Simulation summary

Compound	Space group	Case	Theory	Calculated maximum bandgap in the neighbourhood of the Fermi energy [eV]	Calculated highest occupied to lowest unoccupied eigenvalue gap [eV]
MgCdTe2	P1	Ag substituting for Cd (site 1 of 2), 1 in 8	AM05	1.470	0.000
SbAsTe3	No. 62	Pb-for-As substitution, 1 in every 8 substituted	EV93	0.342	0.000
Cd8Se7Te	No. 6	neutral Te antisite on the Se site (site 2 of 5), periodic cell with 32 atoms	HSE06 hybrid DFT	1.508	1.508
In3Ga2N5	No. 119	P-for-N substitution (next to 4 Ga), 1 in every 25 substituted	DD-RSH-CAM	0.985	0.985